Relaxed structures from a DFT study of H2O2 adsorbed on chlorinated monoclinic HfO2(-111), with 2.3 terminal Cl and 6.9 bridging Cl per nm²

They can include metastable forms and reference structures, such as a clean host or a free molecule. Learned potentials proposed many of the starting structures, and made any amorphous part.

A slab (Cl24H2Hf36O62), relaxed in r2SCAN+rVV10 with the first 42 atoms held:
124
Lattice="11.8704 0 0 -4.9449 11.0328 0 0 0 28" pbc="T T F"
Cl 4.511 2.11 5
Cl -1.092 5.788 5.001
Cl 5.171 9.465 5
Cl -0.351 2.509 5.469
Cl 5.913 6.187 5.468
Cl 0.31 9.863 5.469
Cl 7.944 3.608 5.684
Cl 2.34 7.286 5.684
Cl -3.265 10.963 5.684
Cl 7.888 0.628 5.99
Cl 2.283 4.305 5.99
Cl -3.322 7.982 5.99
O 10.39 0.469 7.192
Hf 9.594 2.335 7.177
O 4.785 4.146 7.191
Hf 3.989 6.012 7.177
O -0.821 7.824 7.192
Hf -1.616 9.69 7.177
Hf 3.752 2.41 7.281
Hf -1.853 6.087 7.281
Hf 4.412 9.765 7.281
O 4.139 0.48 7.472
O -1.466 4.158 7.473
O 4.799 7.835 7.473
Hf 6.124 0.074 7.667
Hf 0.519 3.752 7.667
Hf 6.784 7.429 7.666
O 1.78 2.051 7.759
O 8.045 5.729 7.76
O 2.44 9.406 7.759
Hf 0.452 0.42 7.875
Hf 6.717 4.098 7.874
Hf 1.112 7.775 7.874
O 5.896 2.092 8.122
O 0.29 5.77 8.122
O 6.556 9.447 8.122
O -0.585 2.196 8.509
O 5.681 5.873 8.509
O 0.076 9.551 8.509
O 8.383 2.891 8.671
O 2.777 6.569 8.671
O -2.828 10.246 8.671
O 3.761 2.922 9.39
O -1.844 6.6 9.388
O 4.42 10.277 9.383
O 6.623 0.191 9.749
O 1.022 3.867 9.747
O 7.282 7.544 9.746
O 0.229 0.291 9.985
O 6.493 3.968 9.984
O 0.889 7.644 9.987
Hf 5.441 2.031 10.281
Hf -0.165 5.711 10.285
Hf 6.098 9.386 10.279
O 4.193 0.409 10.447
O -1.411 4.088 10.444
O 4.848 7.763 10.448
Hf -0.272 2.315 10.624
Hf 5.991 5.993 10.623
Hf 0.384 9.674 10.631
Hf 8.53 3.484 10.661
Hf 2.921 7.154 10.668
Hf -2.681 10.835 10.669
O 9.674 1.693 10.83
O 4.066 5.366 10.832
O -1.538 9.046 10.836
Hf 8.431 0.062 10.975
Hf 2.822 3.736 10.982
Hf -2.782 7.416 10.977
O 1.756 1.819 11.297
O 8.019 5.503 11.291
O 2.408 9.177 11.296
O 7.244 1.916 11.504
O 1.633 5.581 11.519
O -3.971 9.266 11.503
O 4.495 2.831 11.889
O -1.109 6.518 11.887
O 5.153 10.19 11.876
O -0.118 2.913 12.641
O 6.139 6.584 12.642
O 8.859 3.604 12.743
O 0.518 10.263 12.662
O 3.238 7.257 12.752
O -2.358 10.944 12.755
O 7.981 0.005 13.133
O 2.378 3.671 13.15
O -3.23 7.361 13.139
Hf 1.548 1.673 13.415
Hf 7.813 5.362 13.411
Hf 2.201 9.036 13.411
O 0.197 0.064 13.484
Hf 7.744 2.032 13.548
O 6.478 3.748 13.484
O 0.866 7.411 13.507
Hf 2.127 5.696 13.572
Hf -3.486 9.383 13.555
O 9.724 1.629 13.8
O 4.111 5.289 13.825
O -1.501 8.982 13.843
Hf 4.509 3.358 13.981
Hf -1.105 7.052 13.992
Hf 5.153 10.726 13.984
Hf -1.353 3.453 14.136
O -2.147 5.319 14.139
Hf 4.905 7.12 14.137
O 4.111 8.985 14.115
O 3.457 1.622 14.155
Hf -0.69 10.796 14.191
Cl 6.024 1.475 15.215
Cl 6.629 8.801 15.236
Cl 0.383 5.147 15.267
Cl 0.31 2.175 15.604
Cl 6.58 5.837 15.605
Cl 1.017 9.525 15.606
Cl 8.596 3.256 15.805
Cl 2.991 6.921 15.818
Cl -2.746 10.597 15.764
Cl 3.822 3.638 16.315
Cl -1.772 7.366 16.32
Cl 4.474 11.023 16.284
O 4.523 0.511 17.382
H 3.949 1.26 17.609
H -1.311 9.906 17.737
O -0.854 10.533 18.323

A slab (Cl24H2Hf36O62), relaxed in r2SCAN+rVV10 with the first 42 atoms held:
124
Lattice="11.8704 0 0 -4.9449 11.0328 0 0 0 28" pbc="T T F"
Cl 4.511 2.11 5
Cl -1.092 5.788 5.001
Cl 5.171 9.465 5
Cl -0.351 2.509 5.469
Cl 5.913 6.187 5.468
Cl 0.31 9.863 5.469
Cl 7.944 3.608 5.684
Cl 2.34 7.286 5.684
Cl -3.265 10.963 5.684
Cl 7.888 0.628 5.99
Cl 2.283 4.305 5.99
Cl -3.322 7.982 5.99
O 10.39 0.469 7.192
Hf 9.594 2.335 7.177
O 4.785 4.146 7.191
Hf 3.989 6.012 7.177
O -0.821 7.824 7.192
Hf -1.616 9.69 7.177
Hf 3.752 2.41 7.281
Hf -1.853 6.087 7.281
Hf 4.412 9.765 7.281
O 4.139 0.48 7.472
O -1.466 4.158 7.473
O 4.799 7.835 7.473
Hf 6.124 0.074 7.667
Hf 0.519 3.752 7.667
Hf 6.784 7.429 7.666
O 1.78 2.051 7.759
O 8.045 5.729 7.76
O 2.44 9.406 7.759
Hf 0.452 0.42 7.875
Hf 6.717 4.098 7.874
Hf 1.112 7.775 7.874
O 5.896 2.092 8.122
O 0.29 5.77 8.122
O 6.556 9.447 8.122
O -0.585 2.196 8.509
O 5.681 5.873 8.509
O 0.076 9.551 8.509
O 8.383 2.891 8.671
O 2.777 6.569 8.671
O -2.828 10.246 8.671
O 3.762 2.922 9.39
O -1.845 6.6 9.387
O 4.42 10.276 9.383
O 6.623 0.19 9.748
O 1.023 3.867 9.747
O 7.281 7.545 9.746
O 0.229 0.291 9.985
O 6.493 3.968 9.984
O 0.889 7.645 9.988
Hf 5.442 2.03 10.278
Hf -0.166 5.713 10.284
Hf 6.1 9.385 10.279
O 4.194 0.41 10.448
O -1.409 4.088 10.443
O 4.848 7.762 10.447
Hf -0.272 2.314 10.625
Hf 5.99 5.992 10.623
Hf 0.383 9.675 10.637
Hf 8.532 3.486 10.659
Hf 2.92 7.154 10.668
Hf -2.681 10.836 10.67
O 9.674 1.693 10.831
O 4.065 5.364 10.835
O -1.538 9.048 10.835
Hf 8.432 0.06 10.973
Hf 2.818 3.735 10.979
Hf -2.781 7.418 10.978
O 1.756 1.819 11.296
O 8.019 5.504 11.289
O 2.406 9.177 11.3
O 7.244 1.916 11.498
O 1.631 5.582 11.52
O -3.969 9.268 11.503
O 4.493 2.825 11.89
O -1.107 6.521 11.884
O 5.153 10.187 11.876
O -0.115 2.912 12.642
O 6.137 6.584 12.641
O 8.863 3.603 12.738
O 0.515 10.26 12.672
O 3.238 7.256 12.753
O -2.354 10.949 12.757
O 7.983 0.007 13.13
O 2.381 3.67 13.147
O -3.232 7.362 13.139
Hf 1.549 1.67 13.417
Hf 7.816 5.364 13.408
Hf 2.195 9.039 13.414
O 0.195 0.064 13.479
Hf 7.749 2.034 13.537
O 6.478 3.753 13.472
O 0.868 7.411 13.515
Hf 2.127 5.696 13.57
Hf -3.483 9.384 13.558
O 9.726 1.628 13.803
O 4.11 5.287 13.835
O -1.499 8.981 13.836
Hf 4.511 3.356 13.963
Hf -1.105 7.053 13.996
Hf 5.152 10.725 13.98
Hf -1.35 3.451 14.134
O -2.141 5.315 14.126
Hf 4.904 7.122 14.135
O 4.106 8.986 14.117
O 3.451 1.626 14.18
Hf -0.698 10.795 14.212
Cl 6.03 1.482 15.19
Cl 6.623 8.802 15.233
Cl 0.388 5.139 15.266
Cl 0.31 2.168 15.607
Cl 6.582 5.839 15.602
Cl 1.013 9.535 15.62
Cl 8.595 3.262 15.802
Cl 2.991 6.925 15.823
Cl -2.75 10.577 15.763
Cl 3.832 3.66 16.324
Cl -1.782 7.343 16.308
Cl 4.471 11.022 16.286
H 3.937 1.582 17.187
O 4.245 0.658 17.303
O 5.505 0.895 17.987
H 5.338 0.414 18.809

A slab (Cl24H2Hf36O62), relaxed in r2SCAN+rVV10 with the first 42 atoms held:
124
Lattice="11.8704 0 0 -4.9449 11.0328 0 0 0 28" pbc="T T F"
Cl 4.511 2.11 5
Cl -1.092 5.788 5.001
Cl 5.171 9.465 5
Cl -0.351 2.509 5.469
Cl 5.913 6.187 5.468
Cl 0.31 9.863 5.469
Cl 7.944 3.608 5.684
Cl 2.34 7.286 5.684
Cl -3.265 10.963 5.684
Cl 7.888 0.628 5.99
Cl 2.283 4.305 5.99
Cl -3.322 7.982 5.99
O 10.39 0.469 7.192
Hf 9.594 2.335 7.177
O 4.785 4.146 7.191
Hf 3.989 6.012 7.177
O -0.821 7.824 7.192
Hf -1.616 9.69 7.177
Hf 3.752 2.41 7.281
Hf -1.853 6.087 7.281
Hf 4.412 9.765 7.281
O 4.139 0.48 7.472
O -1.466 4.158 7.473
O 4.799 7.835 7.473
Hf 6.124 0.074 7.667
Hf 0.519 3.752 7.667
Hf 6.784 7.429 7.666
O 1.78 2.051 7.759
O 8.045 5.729 7.76
O 2.44 9.406 7.759
Hf 0.452 0.42 7.875
Hf 6.717 4.098 7.874
Hf 1.112 7.775 7.874
O 5.896 2.092 8.122
O 0.29 5.77 8.122
O 6.556 9.447 8.122
O -0.585 2.196 8.509
O 5.681 5.873 8.509
O 0.076 9.551 8.509
O 8.383 2.891 8.671
O 2.777 6.569 8.671
O -2.828 10.246 8.671
O 3.761 2.921 9.39
O -1.844 6.6 9.388
O 4.419 10.277 9.383
O 6.623 0.191 9.749
O 1.022 3.867 9.747
O 7.282 7.544 9.745
O 0.229 0.291 9.985
O 6.493 3.968 9.984
O 0.888 7.644 9.987
Hf 5.441 2.031 10.281
Hf -0.165 5.711 10.285
Hf 6.098 9.386 10.279
O 4.193 0.409 10.447
O -1.41 4.088 10.444
O 4.848 7.763 10.448
Hf -0.272 2.315 10.625
Hf 5.99 5.992 10.623
Hf 0.383 9.674 10.632
Hf 8.53 3.484 10.661
Hf 2.921 7.153 10.668
Hf -2.681 10.835 10.669
O 9.674 1.693 10.83
O 4.065 5.365 10.832
O -1.538 9.046 10.836
Hf 8.431 0.061 10.975
Hf 2.822 3.735 10.982
Hf -2.782 7.416 10.976
O 1.756 1.819 11.297
O 8.019 5.503 11.29
O 2.407 9.177 11.296
O 7.244 1.916 11.504
O 1.632 5.581 11.519
O -3.972 9.266 11.502
O 4.494 2.83 11.889
O -1.109 6.517 11.887
O 5.152 10.189 11.876
O -0.117 2.913 12.641
O 6.139 6.583 12.642
O 8.86 3.604 12.743
O 0.517 10.262 12.664
O 3.238 7.256 12.752
O -2.357 10.944 12.755
O 7.981 0.005 13.132
O -3.23 7.361 13.139
O 2.378 3.67 13.15
Hf 1.548 1.672 13.415
Hf 7.813 5.362 13.411
Hf 2.201 9.036 13.41
O 0.195 0.064 13.481
Hf 7.745 2.032 13.547
O 6.478 3.748 13.483
O 0.866 7.41 13.507
Hf 2.127 5.695 13.572
Hf -3.486 9.383 13.554
O 9.724 1.628 13.8
O 4.11 5.288 13.826
O -1.501 8.982 13.844
Hf 4.509 3.357 13.98
Hf -1.105 7.052 13.992
Hf 5.152 10.726 13.983
Hf -1.353 3.453 14.136
O -2.147 5.319 14.14
Hf 4.904 7.12 14.137
O 4.11 8.985 14.116
O 3.458 1.621 14.157
Hf -0.691 10.795 14.195
Cl 6.026 1.474 15.214
Cl 6.628 8.8 15.234
Cl 0.382 5.147 15.267
Cl 0.309 2.175 15.604
Cl 6.58 5.836 15.605
Cl 1.02 9.523 15.606
Cl 8.596 3.256 15.805
Cl 2.992 6.918 15.82
Cl -2.754 10.596 15.76
Cl 3.825 3.635 16.316
Cl -1.77 7.368 16.321
Cl 4.478 11.023 16.284
O 4.517 0.51 17.351
H 3.953 1.275 17.548
H -1.323 9.914 17.727
O -0.898 10.566 18.309

A slab (Cl24H2Hf36O62), relaxed in r2SCAN+rVV10 with the first 42 atoms held:
124
Lattice="11.8704 0 0 -4.9449 11.0328 0 0 0 28" pbc="T T F"
Cl 4.511 2.11 5
Cl -1.092 5.788 5.001
Cl 5.171 9.465 5
Cl -0.351 2.509 5.469
Cl 5.913 6.187 5.468
Cl 0.31 9.863 5.469
Cl 7.944 3.608 5.684
Cl 2.34 7.286 5.684
Cl -3.265 10.963 5.684
Cl 7.888 0.628 5.99
Cl 2.283 4.305 5.99
Cl -3.322 7.982 5.99
O 10.39 0.469 7.192
Hf 9.594 2.335 7.177
O 4.785 4.146 7.191
Hf 3.989 6.012 7.177
O -0.821 7.824 7.192
Hf -1.616 9.69 7.177
Hf 3.752 2.41 7.281
Hf -1.853 6.087 7.281
Hf 4.412 9.765 7.281
O 4.139 0.48 7.472
O -1.466 4.158 7.473
O 4.799 7.835 7.473
Hf 6.124 0.074 7.667
Hf 0.519 3.752 7.667
Hf 6.784 7.429 7.666
O 1.78 2.051 7.759
O 8.045 5.729 7.76
O 2.44 9.406 7.759
Hf 0.452 0.42 7.875
Hf 6.717 4.098 7.874
Hf 1.112 7.775 7.874
O 5.896 2.092 8.122
O 0.29 5.77 8.122
O 6.556 9.447 8.122
O -0.585 2.196 8.509
O 5.681 5.873 8.509
O 0.076 9.551 8.509
O 8.383 2.891 8.671
O 2.777 6.569 8.671
O -2.828 10.246 8.671
O 3.761 2.923 9.387
O -1.845 6.598 9.383
O 4.422 10.276 9.39
O 6.628 0.189 9.747
O 1.016 3.867 9.746
O 7.283 7.545 9.748
O 0.227 0.291 9.984
O 6.495 3.967 9.987
O 0.889 7.646 9.985
Hf 5.44 2.035 10.284
Hf -0.165 5.708 10.279
Hf 6.103 9.384 10.278
O 4.196 0.41 10.442
O -1.417 4.085 10.448
O 4.854 7.765 10.449
Hf -0.275 2.315 10.623
Hf 5.988 5.998 10.637
Hf 0.388 9.669 10.625
Hf 8.526 3.477 10.668
Hf 2.924 7.158 10.67
Hf -2.679 10.841 10.659
O 9.67 1.686 10.836
O 4.068 5.37 10.835
O -1.536 9.048 10.831
Hf 8.424 0.057 10.979
Hf 2.825 3.74 10.978
Hf -2.779 7.415 10.973
O 1.754 1.826 11.289
O 8.011 5.499 11.3
O 2.417 9.174 11.296
O 7.236 1.904 11.52
O 1.636 5.59 11.503
O -3.966 9.271 11.498
O 4.498 2.843 11.884
O -1.113 6.51 11.876
O 5.154 10.18 11.89
O -0.128 2.907 12.642
O 0.546 10.267 12.642
O 6.12 6.582 12.673
O -2.347 10.958 12.738
O 8.843 3.578 12.753
O 3.251 7.271 12.758
O 2.374 3.684 13.139
O -3.227 7.362 13.129
O 3.042 11.025 13.147
Hf 1.551 1.686 13.408
Hf 7.8 5.362 13.414
Hf 2.209 9.024 13.417
O 0.214 0.075 13.472
O 6.474 3.733 13.515
O 0.855 7.419 13.479
Hf -3.461 9.389 13.536
Hf 7.733 2.018 13.57
Hf 2.122 5.707 13.558
O 9.715 1.609 13.836
O 4.106 5.304 13.837
O -1.484 8.983 13.803
Hf 4.5 3.375 13.996
Hf -1.114 7.047 13.98
Hf 5.172 10.71 13.964
O 3.464 1.638 14.126
Hf -1.361 3.444 14.135
O -2.159 5.308 14.118
Hf -0.69 10.806 14.134
Hf 4.907 7.117 14.214
O 4.112 8.981 14.18
Cl 0.358 5.124 15.233
Cl 6.694 8.835 15.189
Cl 5.994 1.461 15.266
Cl 0.316 2.16 15.603
Cl 6.62 5.855 15.62
Cl 0.97 9.524 15.607
Cl 8.597 3.246 15.824
Cl 2.852 6.9 15.762
Cl -2.614 10.617 15.801
Cl 3.825 3.665 16.308
Cl -1.795 7.344 16.286
Cl 4.495 11.01 16.325
H 4.599 8.922 17.189
O 4.91 7.999 17.291
O 6.165 8.227 17.986
H 6.006 7.711 18.787
